Q: What does PBEsol give for a neutral Si vacancy (VSi) in RuCo₃Si₄ in P4/mmm (simulation box of 32 atoms)?
A: The max. displacement of host atoms is 0.156 angstrom.

Q: What does r2SCAN give for the (10-10) surface of Sc3PtZn3Si2 in P-62m (22.5 Å film)?
A: The surface energy per unit area is 1.63 J/m².

Task: estimate the r²SCAN+D3(BJ) result for a (100)-oriented surface of Rb₂TiCl₄Br₂ in I4/mmm (10.7 Å slab).
Answer: surface energy per unit area 0.20 J/m²

Q: What does PBEsol give for Si substituting for Al (next to 6 Al and 8 Ru) in Ru3AuAl4 in Pmmm (1 in 16)?
A: The D(E) averaged from about 0.4 eV below to about 0.4 eV above E_F is 0.225 states/eV per atom.

Task: estimate the HSE06 result for a (100)-oriented surface of Li₂AgAsS₄ in I4̄2m (11.1 Å slab).
Answer: calculated band gap 2.38 eV

Task: estimate the PBEsol result for a (110)-oriented surface of Hf₅MoFe₄ in P4/mmm (6.6 Å slab).
Answer: surface energy per unit area 2.49 J/m²

Task: estimate the PBEsol result for the (010) surface of PbFe2HfO6 in Pmn21 (11.1 Å film) (remark: not the ground state; doubtful).
Answer: surface energy per unit area 0.48 J/m²

Q: What does r2SCAN give for the (100) surface of Ir4Pt5 in I4/mmm (8.2 Å film)?
A: The workfunction is 5.20 eV.

Q: What does HSE06 give for a (010)-oriented surface of CoCu₇ in P2₁/m (5.0 Å slab) (remark: doubtful: the result may owe much to the strain of another method's geometry)?
A: The total magnetic moment per atom is 0.25 μ_B/atom.

Task: estimate the r²SCAN+D3(BJ) result for a neutral S vacancy (VS) (site 7 of 7) in TiMo₃S₇Se in Pm (pure-element reservoirs, 24-atom supercell).
Answer: formation energy 3.51 eV

Task: estimate the r²SCAN+SOC result for a (101)-oriented surface of TaRu₃Ge₂ in P4/mmm (11.4 Å slab).
Answer: workfunction 4.60 eV

Q: What does vdW-DF-C09 give for a (112̄0)-oriented surface of LaZrNi₂Ge₂ in P3̄m1 (8.3 Å slab)?
A: The D(E) averaged from about 0.2 eV below to about 0.2 eV above E_F is 0.810 states/eV per atom.

Task: estimate the SevenNet-0 (machine-learned potential) result for Co₂CuAg₃Al₄ in Amm2.
Answer: maximum zone-centre phonon frequency ω_max of the modelled cell 286.0 cm^-1

Task: estimate the HSE06 result for a Ni-for-Cu substitution (NiCu) (4-fold site) in SrCu₇O₁₂ in Im3̄ (1 out of 14).
Answer: D(E) averaged from about 0.4 eV below to about 0.4 eV above E_F 0.213 states/eV per atom, spin polarization near the Fermi level 3.54 %, total spin moment per cell 0.438 μB and max. atomic spin moment m_s 1.033 μB

Q: What does PBEsol give for Cd substituting for Zr in ZrGeO4 in I41/a (1 in 4)?
A: The calculated width of the largest electronic gap close to E_F is 3.796 eV and the calculated electronic gap between occupied and empty levels is 0.000 eV.

Q: What does r2SCAN give for neutral Mo on the Nb site (MoNb) in NbW₅Mo₂ in I4/mmm (pure-element reservoirs, 32-atom supercell)?
A: The formation energy is 0.21 eV.